Computed values

With HSE06, we obtain for gadolinium pyrogermanate in P4<sub>1</sub>2<sub>1</sub>2 a calculated minimum direct band gap of 5.67 eV.
Calculations on Ba<sub>4</sub>FeO<sub>12</sub>Re<sub>2</sub> in C2/m with HSE06 yield a calculated minimum direct band gap of 1.23 eV and a bandgap calculated with spin–orbit coupling (SOC) of 1.18 eV.
Calculations on CrH<sub>5</sub>Na<sub>2</sub> in Pnma with r2SCAN yield a calculated minimum direct band gap of 3.41 eV.
Calculations on AlInIrO<sub>6</sub> in P-31c with HSE06 yield a calculated minimum direct band gap of 1.80 eV.
Calculations on TbTmCF2 in P3m1 with HSE06 (remark: 4f levels left out) yield a calculated minimum direct band gap of 2.14 eV.
Calculations on S<sub>9</sub>V<sub>2</sub> in C2/c with HSE06 yield a calculated minimum direct band gap of 2.37 eV.
With HSE06, we obtain for Cs2NaEuCl6 in Fm-3m a calculated minimum direct band gap of 2.60 eV.
Calculations on churchite-(Y) (YPO<sub>4</sub>·2H<sub>2</sub>O) with HSE06 yield a calculated minimum direct band gap of 7.85 eV and a bandgap calculated with spin–orbit coupling (SOC) of 7.81 eV.
With r2SCAN+U, we obtain for NaNiRhCl6 in P-31c a calculated minimum direct band gap of 2.19 eV.
With HSE06, we obtain for K2AsBr5 in I4mm a calculated minimum direct band gap of 3.60 eV and a bandgap calculated with spin–orbit coupling (SOC) of 3.28 eV.
With HSE06, we obtain for DyKS<sub>4</sub>Si in P2<sub>1</sub> (remark: 4f levels left out) a calculated minimum direct band gap of 3.92 eV.
Calculations on HfNa<sub>2</sub>S<sub>3</sub> in C2/m with HSE06 yield a calculated minimum direct band gap of 3.17 eV, a bandgap calculated with spin–orbit coupling (SOC) of 2.96 eV and a calculated minimum direct band gap with spin-orbit coupling of 3.16 eV.
Calculations on CaO<sub>6</sub>W<sub>2</sub> in C2/m with HSE06 yield a calculated minimum direct band gap of 1.81 eV.
Calculations on ordered K<sub>0.5</sub>Na<sub>0.5</sub>YCl<sub>4</sub> in P2/m with r2SCAN+rVV10 yield a calculated minimum direct band gap of 4.67 eV.
With HSE06, we obtain for CsRbSSe<sub>2</sub>Sn in C2/m a calculated minimum direct band gap of 2.96 eV, a bandgap calculated with spin–orbit coupling (SOC) of 2.87 eV and a calculated minimum direct band gap with spin-orbit coupling of 2.96 eV.
With r2SCAN+U+rVV10, we obtain for Br<sub>6</sub>CrGaIn<sub>2</sub> in R-3 a calculated minimum direct band gap of 0.99 eV.